Calculated properties

With a learned potential, quasi-harmonic to first order, on a structure that the potential relaxed and DFT didn't, we obtain for MnNi₃ (space group Pm3̄m) a direction-averaged linear CTE at 300 K (MLIP) of 12.0 10⁻⁶/K, a mean linear thermal expansion coefficient from 300 to 1000 K predicted by a machine-learning potential of 12.8 10⁻⁶/K, a MLIP-predicted mode-averaged Gruneisen parameter at T = 300 K of 1.76, a (∂P/∂T)_V at 300 K from a machine-learned interatomic potential of 5.92 MPa/K, an axial thermal expansivity along a at T = 300 K using a machine-learned force field of 12.0 10⁻⁶/K and a linear thermal expansivity parallel to b at T = 300 K (machine-learned force field) of 12.0 10⁻⁶/K.